Calculated properties

| compound | space group | system | functional | remark | result | experiment |
|---|---|---|---|---|---|---|
| MoTiSe$_{4}$ | C2/m, monoclinic | nanosheet, number of layers: 2 | HSE06+D3(BJ) | - | theoretical bandgap 0.00 eV | - |
| Bi$_{4}$Ti (100) surface | P4/mcc, tetragonal | 13.9 Å thick film | r2SCAN meta-GGA | doubtful | density of states N(E) averaged over approximately E$_{F}$ ± 0.2 eV 0.830 states/eV per atom | - |
| Cu$_{4}$CaSi$_{3}$ | P4/mmm, tetragonal | Bi-for-Si substitution (5-fold site), sublattice concentration 1/12 | HSE06 hybrid DFT | - | substitution energy E$_{sub}$ 0.27 eV | - |
| Sn$_{4}$Rh (001) surface | I4$_{1}$/acd, tetragonal | 11.6 Å thick film | HISS | - | work function φ 4.55 eV | - |
| Cr$_{7}$Se$_{8}$ | C2/m, monoclinic | neutral O in an interstitial position, 30-atom simulation cell | DFT (PBEsol) | - | density of states N(E) averaged over approximately E$_{F}$ ± 0.4 eV 0.629 states/eV per atom; spin polarisation near the Fermi level 1.12 %; total spin moment per cell 6.63 μ_B; maximum spin magnetic moment on a single atom 3.083 μ_B | - |
| ZnTlCl$_{3}$ (001) surface | C2/m, monoclinic | 19.4 Å thick film | r2SCAN meta-GGA | - | EA 2.83 eV | - |
| ZrSe$_{2}$Cl$_{2}$ | C2/m, monoclinic | - | DFT-LDA | - | CBM effective mass 0.59 m_0 | - |
| Fr$_{2}$AsOF$_{5}$ | I4mm, tetragonal | neutral As-site vacancy, 36-atom simulation cell | r2SCAN meta-GGA | - | average displacement of first-nearest-neighbor atoms away from the defect site -0.133 Å; maximum host-atom displacement 1.508 Å | - |
| YMn2PN | Cmcm | (100) surface, 3.6 Å film | PBEsol+SOC | - | work function φ 3.73 eV | - |
| Sm$_{2}$OS$_{2}$ | P2$_{1}$/c, monoclinic | - | DFT (PBEsol) | - | maximum spin magnetic moment on a single atom 5.037 μ_B | - |
| MoIr4Cu3Al4 | C2 | (100) surface, 12.2 Å film | r²SCAN+SOC | - | work function φ 4.74 eV | - |
| AlPtLaSi$_{2}$ | I4mm, tetragonal | - | DFT (PBEsol) | - | elastic modulus C$_{33}$ 203.4 GPa; elastic modulus C$_{44}$ 66.53 GPa; Poisson's ratio (Voigt–Reuss–Hill average) 0.297; longitudinal wave speed c$_{L}$ in a polycrystal 5.076 km/s; isotropic aggregate V$_{S}$ 2.729 km/s; Debye temperature from elastic constants 341.9 K | - |
| Ni$_{5}$TiSi | P4/mmm, tetragonal | Co-for-Ni substitution (12-fold site), sublattice concentration 1/20 | HSE06 hybrid DFT | - | substitution energy E$_{sub}$ 0.50 eV | - |
| CaSr$_{2}$I$_{6}$ | - | neutral Ca-site vacancy in a sheet, 45-atom cell, chemical potentials of the pure elements | r2SCAN meta-GGA | - | E$_{form}$ 7.23 eV | - |
| calciotantite (Ta$_{4}$CaO$_{11}$) | - | - | DFT-LDA | doubtful: it includes the strain energy of another functional's geometry | heat of formation -3.50 eV atom⁻¹ | - |
| V3Mo2Pd | P4/mmm | - | r2SCAN meta-GGA | - | density of states N(E) averaged over approximately E$_{F}$ ± 0.4 eV 0.965 states/eV per atom | - |
| Ta6Nb5 | C2/m | (001) surface, 6.2 Å film | PET-OMAD-S (machine-learned potential) | - | γ$_{surf}$ 2.73 J/m2 | - |
| InCoSb | F-43m | - | HSE06 hybrid DFT | - | density of states N(E) averaged over approximately E$_{F}$ ± 0.4 eV 0.453 states/eV per atom | - |
| AlAu$_{14}$Mg | P4/mmm, tetragonal | neutral Au-site vacancy (site 5 of 5), 32-atom simulation cell | rMS-RPBEl | - | density of states N(E) averaged over approximately E$_{F}$ ± 0.4 eV 0.320 states/eV per atom | - |
| BiCu$_{2}$AgF$_{8}$ | I$\bar{4}$, tetragonal | - | HSE06 hybrid DFT | doubtful | theoretical maximum gap around the Fermi energy 3.178 eV | - |
| Cu$_{4}$AuGd | F$\bar{4}$3m, cubic | - | HSEsol | - | density of states N(E) averaged over approximately E$_{F}$ ± 0.4 eV 0.359 states/eV per atom; spin polarisation near the Fermi level -12.42 %; maximum spin magnetic moment on a single atom 7.105 μ_B | - |
| tetragonal InTe | I4/mcm | - | r²SCAN+rVV10 | - | theoretical gap between the highest occupied and lowest unoccupied levels 0.144 eV | - |
| 15R-ZnS | R3m | (11-20) surface, 7.6 Å film | DFT-LDA | - | theoretical lowest direct band-gap energy E$_{dir}$ 2.494 eV | bulk ZnS (zincblende, F-43m): band gap 3.7 eV (300 K) |
| Sc3Pd2Cu | P4/mmm | (110) surface, 6.9 Å film | DFT (PBEsol) | - | γ$_{surf}$ 1.39 J/m2 | - |